When Rh3CuNi4 (P4/mmm) is calculated with rev-vdW-DF2, the density of states within about 0.2 eV of the Fermi level is 1.680 states/eV per atom, the spin polarisation near the Fermi level is -2.63 % and the largest spin moment on one atom is 0.103 μB.
We ran r2SCAN on Ta<sub>7</sub>Zr (P4/mmm) and found that its density of states within about 0.2 eV of the Fermi level is 1.420 states/eV per atom.
We ran optPBE-vdW on ZrScN<sub>2</sub> (P4/mmm) (-0.5% axial strain in the [110] direction) and found that its density of states within about 0.2 eV of the Fermi level is 0.230 states/eV per atom, its mean Fermi velocity is 8.443 10⁵ m/s, its energy relative to the unstrained cell is 0.450 meV/atom and its uniaxial stress, positive in tension is -2.240 GPa.
When InRh<sub>4</sub>NbMg<sub>2</sub> (P4/mmm) is calculated with SCAN+rVV10 (remark: doubtful: the average over energy may be far from the value at the Fermi level itself, and can even change the other way), the density of states within about 0.2 eV of the Fermi level is 0.249 states/eV per atom.